Computed values

formula & space group & functional & E_form [eV/atom] \\
\hline
NaAsNF & R3m & SevenNet-0+D3(BJ) (machine-learned potential) & -1.01 \\